Calculated properties

The (10-10) surface plane of hexagonal LaCuIn [#189] (12.9 Å film) was studied in r2SCAN, where its work function equals 2.77 eV.

The (010) surface plane of orthorhombic W2MoVO8 [#35] (10.2 Å film) was studied in PBEsol (remark: doubtful), where its work function equals 5.25 eV.

The (110) surface plane of cubic Hf2MoPd [#225] (4.6 Å film) was studied in LDA, where its work function equals 4.38 eV.

The (10-10) surface plane of hexagonal Ag5Al [#189] (17.1 Å film) was studied in WC, where its work function equals 4.28 eV.

Within r²SCAN+D3(BJ), the (10-10) surface plane of trigonal In2AlN3 [#164] (10.9 Å film) is found to have a work function of 5.09 eV.

Within PBEsol, the (001) surface plane of orthorhombic Ba2LaO3 [#71] (11.5 Å film) is found to have a work function of 2.50 eV.

Bi substituting for Ca in a sheet of CaMgSbI (1 in 8) was studied in sX-LDA (remark: doubtful), where its work function equals 4.58 eV.

Within r2SCAN, a (100) film of Ca2AlF8 (about 13 Å thick (on the ordered crystal's own axes), with Ba for the outermost Ca) is found to have a work function of 6.35 eV.